First-principles data

[RPBE ΔSCF on r²SCAN+rVV10 geometries] ruthenium (0001) bearing a complete H adlayer in the fcc positions, surface Ru atom (bonded to 2 H and 9 Ru; level with the adsorbate-free surface's top heavy atom; one of 3 alike) beside reacted atomic F (turned into HF (with H from the slab, with no bond to the surface)), adsorption density 0.99 nm⁻² (remark: its lab check passed, but had no case like this; other products may be lower): core-level Ru 3d5/2 binding energy (from the Fermi level, calibrated to one measured line) = 279.76 eV, core-level Ru 3d5/2 binding-energy shift (relative to the substrate's own line) = -0.24 eV
[PBE0-D3(BJ)//ωB97X-D3(BJ)] reactant complex of the gas-phase reaction Hf(CH3O)3Cp + C6H5OH → Hf(OC6H5)(CH3O)2Cp + CH3OH, singlet; second reactant: a molecular model of a phenolic hydroxyl; surface modeled: an oxidised carbon mask, or a resist (remark: not checked against measurements): enthalpy at 298 K relative to the separated reactants = -42.7 kJ/mol
[ωB97M-V/C-PCM//B3LYP-D4] Si-O bond breaking by H2O, with assistance from H3PO4, in the water-solvated SiF3-OSi(OH)2F cluster model of SiO2, 3 extra explicit H2O, [etchant] = 1 M, associative pathway (remark: this method missed its lab check; the change with temperature is unreliable; rough, as its top isn't a saddle): log10 of the Eyring rate per bond in s⁻¹ (80 °C, 1 mol/L of etchant) = 3.4, log10 of the Eyring rate per bond in s⁻¹ (160 °C, 1 mol/L of etchant) = 3.1
[HSE06 on r²SCAN geometries] amorphous-phase In2O3, O atom (neighbours In at 2.04 Å (which has 4 O), In at 2.22 Å (6 O), In at 2.29 Å (6 O), In at 2.42 Å (6 O); 3.42 Å from the defect) at an O vacancy (charge +1; the missing O was bonded to 4 In; nearest metals In at 2.0 Å, In at 2.2 Å, In at 2.3 Å, In at 2.7 Å and In at 3.4 Å) (remark: not checked against measurements; a learned potential made the glass; it may ionize in a larger cell; this form is never the stable one in HSE06): isotropic ¹⁷O hyperfine coupling = -22.0 MHz, principal ¹⁷O hyperfine value (smallest in size) = -15.3 MHz, principal ¹⁷O hyperfine value (middle in size) = -15.4 MHz, principal ¹⁷O hyperfine value (largest in size) = -35.2 MHz
[GGA-PBEsol] rutile stannic oxide, Cu_i diffusion, path: the lowest for long-range travel along one line, charge +2 (remark: not checked against measurements): migration barrier = 0.29 eV, migration volume (positive if pressure raises the barrier) = 0.6 Å³
[one-shot HSE06 on r²SCAN+rVV10 orbitals and geometries] a free-standing (111) film of 3 cation layers cut from monoclinic (P21/c) ZrO2, bare (remark: not checked against measurements): surface energy (mean of both faces) = 1.23 J/m², energy relative to the bulk monoclinic (P21/c) phase = 631.1 meV per cation
[DD-r²SCAN] alpha-quartz SiO2 (P3221), As on Si's site next to interstitial H, net spin 0 μB at charge +2 and 1 μB at charge +1 (remark: it has rearranged away from the named sites; one charge is never the lowest (negative U); the pair isn't bound at some charges; one vibration describes it poorly; such values missed their lab check): Huang Rhys factor (charge +2, from the geometry of charge +1) = 42, effective phonon energy (charge +2, along the +2/+1 configuration coordinate) = 90 meV, Huang Rhys factor (charge +1, from the geometry of charge +2) = 35, effective phonon energy (charge +1, along the +2/+1 configuration coordinate) = 101 meV, emission width at 0 K (electron capture at charge +2) = 0.53 eV, emission width at 0 K (hole capture at charge +1) = 0.56 eV
[HSE06 on r²SCAN geometries] amorphous-phase InGaZnO4, In atom (neighbours O at 2.11, 2.12, 2.16, 2.18, 2.30 and 2.41 Å; nearest metal Ga at 3.00 Å; 2.46 Å from the defect) at interstitial H (charge +1; as a hydroxyl; nearest metals Zn at 2.3 Å, Zn at 2.5 Å, In at 2.5 Å, In at 2.6 Å and In at 2.8 Å) (remark: such values missed their lab check, which had only other elements; a learned potential made the glass): quadrupole coupling C_Q of ¹¹⁵In = -221 MHz, field-gradient asymmetry η = 0.33
[r²SCAN] amorphous phase of In-Ga-Zn-O with 1:1:2 cation stoichiometry, Zn atom (bonded to 4 O; 3.42 Å from the defect) at an O vacancy (charge +2; the missing O was bonded to 2 In and 2 Zn; nearest metals Zn at 2.1 Å, In at 2.1 Å, In at 2.5 Å, Zn at 2.7 Å and Zn at 3.3 Å) (remark: not checked against measurements; a learned potential made the glass; without the cell's charged background, about 0.2 eV higher per unit of positive charge; with the core hole its sign may differ): initial-state Zn 1s binding-energy shift (relative to its element's mean in the defect-free film) = 0.27 eV, initial-state Zn 1s binding-energy shift (relative to the same atom without the defect) = -0.02 eV
[HSE06 on r²SCAN+rVV10 geometries] wurtzite-structure Al0.67Sc0.33N with 16.7% of its cation sites occupied by In, σ = 0, Al24Sc16In8N48 SQS (one configuration), lowest path found for P reversal of 48 f.u., no constraint on the path (remark: not checked against measurements): switching barrier = 72.9 meV per formula unit
[r²SCAN] gallium(III) oxide (C2/m), β-Ga2O3 type, monoclinic angle 104°, a > c > b (remark: on a k-mesh that may miss the band edges): calculated band gap = 2.96 eV [experimental value: Ga2O3 (monoclinic, C2/m): band gap 4.9 eV]
[optB88-vdW//rev-vdW-DF2] the reaction CCHCHC(C)O* → CHCHC* + CCO* on Rh(211) (remark: not checked against measurements): reaction energy (each species adsorbed separately) = -0.05 eV